Calculated properties

MnAu12Zn3 (P-6m2)
functional: r²SCAN
magnitude of m_s(Mn) with SOC: 4.38 Bohr magnetons

Hf3Ti2Rh3 (P63/mcm)
functional: r²SCAN
5d-projected electron count per Hf site in the occupied bands: 2.9
occupied Hf 5d band centre relative to E_F: -2.35 eV
3d-projected electron count per Ti site in the occupied bands: 2.9
occupied Ti 3d band centre relative to E_F: -1.80 eV
4d-projected electron count per Rh site in the occupied bands: 8.3
occupied Rh 4d band centre relative to E_F: -3.27 eV